Crystal, Symmetry, System, Functional, Remark, net spin magnetization integrated over the cell [μB], Maximum local spin moment [μB]
WMoSe4, P-6m2, "neutral Se-on-Mo antisite, 24-atom cell", HSE03, doubtful, 0.500, 0.508
rhombohedral Ga₄P₂AsSb, R3m, "silicon on the antimony site (SiSb), sublattice concentration 1/4", DFT (PBE), "doubtful: the moment doesn't fit the electron count, so bands are partly filled on this k-mesh", 0.555, 0.042
ScCu2GaO4, P-3m1, "Hg substituting for Ga, 1 in 4", RPBE, -, 0.991, 0.075
trigonal AlGa₂N₃, P3m1, "neutral gallium vacancy (VGa) (site 4 of 4), calculated in a cell of 48 atoms", DFT (PBEsol), "doubtful: the moment doesn't fit the electron count, so bands are partly filled on this k-mesh", 1.562, 0.364